1. Te-site P in free-standing 2H-MoTe2 single layer: r²SCAN+rVV10 (remark: such values missed their lab check) transition level ε(0/1+) measured from the VBM -0.10 eV, transition level ε(0/1+) measured down from the CBM 1.27 eV, charge-state transition energy E(+1/0) on the absolute vacuum scale -5.18 eV, transition level ε(1-/0) measured from the VBM 0.54 eV, transition level ε(1-/0) measured down from the CBM 0.64 eV, charge-state transition energy E(0/-1) on the absolute vacuum scale -4.54 eV
2. amorphous Al2O3 with 7.2 OH per nm², reaction Mo(cht)(CO)3 → Mo(cht)(CO)2* + CO (Mo(cht)(CO)3 = tricarbonyl(cycloheptatriene)molybdenum) at a full inhibitor layer of ethanol (bound by EtOH + OH* → C2H5O* + H2O; 5.4 per nm²), less one molecule per cell,, 1.11 nm² cell, gas at 10 Pa: transition-state theory on optB88-vdW//r²SCAN+rVV10 (remark: not checked against measurements; from a constrained structure, not a true saddle; one patch of a glass that a learned potential made; the slab has a lower form; with estimated vibrations) common logarithm of the forward reaction rate coefficient (per second, from the adsorbed state) at 250 °C -19.9